First-principles data

| compound | symmetry | system | method | remark | result | expt. |
|---|---|---|---|---|---|---|
| CuAl$_{5}$ | P-3m1 | neutral Cu vacancy ($\mathrm{V_{Cu}}$), Al-rich case, periodic cell with 48 atoms | PET-OMAD-S (machine-learned potential) | - | defect formation energy 0.65 eV | - |
| HfW | Cmmm | (100) surface, 8.3 Å film | DFT (PBEsol) | - | E$_{vac}$ − E$_{F}$ 3.71 eV | - |
| L12 PdPt$_{3}$ | - | - | DFT (PBE) | doubtful | electronic DOS in a window of about ±0.4 eV centered on the Fermi energy 1.565 states/eV per atom; ΔH$_{mix}$ from the Fm-3m end members Pd and Pt -19.88 meV/atom | - |
| wurtzite AlSb(11-20) surface | - | d$_{slab}$ = 10.9 Å | PBE0@PBE | - | calculated electronic band gap 2.24 eV | bulk AlSb (zincblende, F-43m): band gap 1.58 eV (300 K) |
| zinc-blende BP(110) surface | F-43m | d$_{slab}$ = 11.2 Å | DFT (PBEsol) | - | electron affinity 5.41 eV | - |
| MnB$_{2}$ | P6/mmm | Co incorporated on the Mn sublattice ($\mathrm{Co_{Mn}}$), 1-in-8 replacement | DFT (PBE) | not the ground state | ΔE$_{sub}$ 1.16 eV | - |
| MoP$_{2}$(100) surface | C2/m | d$_{slab}$ = 3.7 Å | DFT (PBEsol) | - | E$_{vac}$ − E$_{F}$ 4.68 eV | - |
| ordered ZnSn$_{0.5}$Si$_{0.5}$O$_{3}$ | Cm | - | PBE+rVV10L | - | electron effective mass 0.28 mₑ | - |
| Li$_{2}$SnN$_{2}$(11-20) surface | P-3m1 | d$_{slab}$ = 6.5 Å | revPBE+D3(BJ) | - | electron affinity 3.39 eV | - |
| ScVB$_{2}$ | P2$_{1}$/m | - | DFT (PBEsol) | - | volume 10.7 A^3/atom | - |
| LaAuGe | P6$_{3}$mc | Al incorporated on the Ge sublattice ($\mathrm{Al_{Ge}}$), 25% Al-doped | DFT (PBE) | - | electronic DOS in a window of about ±0.4 eV centered on the Fermi energy 0.460 states/eV per atom | - |
| AlBN$_{2}$(11-20) surface | P3m1 | d$_{slab}$ = 8.6 Å | HSE06 hybrid DFT | - | calculated electronic band gap 3.84 eV | - |